HSEsol run on ZrGe2O6(11-20) surface (P-31m), slab thickness = 9.8 Å finished: E_vac − E_CBM = 3.35 eV
DFT-PBEsol run on SnPbSSe (P2_1/m) finished: theoretical HOMO-LUMO energy gap ΔEHL = 0.020 eV
DFT-HSE06 run on Ta2O5 (Pmmn), Si substituting for O (site 1 of 3), 2.5% Si finished: theoretical maximum bandgap in the neighbourhood of the Fermi energy = 1.763 eV, theoretical HOMO-LUMO energy gap ΔEHL = 0.947 eV [experiment: undoped Ta2O5 (orthorhombic): band gap 4.1 eV]
WC run on Be2HgZnSe4 (Cm), As substituting for Se (next to 3 Be and 1 Zn), 6.25% As finished: theoretical maximum bandgap in the neighbourhood of the Fermi energy = 1.004 eV, theoretical HOMO-LUMO energy gap ΔEHL = 0.000 eV
DFT-r2SCAN run on GaAgS2O8 (C2/m) finished: density ρ = 4.158 g/cc, ⟨dNN⟩ = 1.586 Å, cell parameter a = 7.943 Å, lattice parameter b = 5.130 Å, lattice parameter c = 7.250 Å, average bond length from S to its 4 closest atoms = 1.476 Å
DFT-HSE06 run on NaGeP (R3m), Li substituting for Na, 1 in 16 finished: theoretical maximum bandgap in the neighbourhood of the Fermi energy = 1.208 eV, theoretical HOMO-LUMO energy gap ΔEHL = 1.208 eV
DFT-r2SCAN run on Al4HfSc (F-43m) finished: DOS near EF (about ±0.4 eV) = 0.367 states/eV per atom
RS-DDH run on K2MgCl2I2 (I4/mmm), S substituting for Cl, 1 in 10 (remark: doubtful) finished: theoretical maximum bandgap in the neighbourhood of the Fermi energy = 3.077 eV
rVV10 run on Mo2S2SeTe (Pm), freestanding sheet, 4L (remark: doubtful) finished: electron work function = 3.98 eV
DFT-HSE06 run on Cu9Ag(010) surface (C2/m), slab thickness = 7.2 Å (remark: doubtful) finished: DOS near EF (about ±0.2 eV) = 0.240 states/eV per atom
DFT-HSE06 run on K2SBr3Cl3 (Fmm2) finished: hole effective mass mh* harmonically averaged over directions = 1.426 m₀, energy of mixing ΔE_mix (reference states: K2SCl6 and K2SBr6, both in space group Fm-3m) = 4.863 meV per atom
DFT (LDA) run on ScAu (Pm-3m) finished: DOS near EF (about ±0.2 eV) = 0.808 states/eV per atom, mean Fermi velocity ⟨vF⟩ = 4.912 10⁵ m/s
DFT-r2SCAN run on Nb3Ru (Fm-3m), Ti substituting for Nb (next to 8 Nb), 1 in 24 finished: DOS near EF (about ±0.4 eV) = 0.634 states/eV per atom
DFT-PBEsol run on Al3Ga3AsSb5 (Pm), neutral Sb-site vacancy (site 5 of 5), 24 atoms per supercell finished: theoretical HOMO-LUMO energy gap ΔEHL = 0.000 eV
DFT-r2SCAN run on ScYSe2(11-20) surface (R3m), slab thickness = 5.7 Å finished: specific surface energy = 0.99 J m⁻²
HSE06@PBE run on matlockite-type BaFI(100) surface, slab thickness = 11.5 Å finished: theoretical minimum vertical band gap = 4.514 eV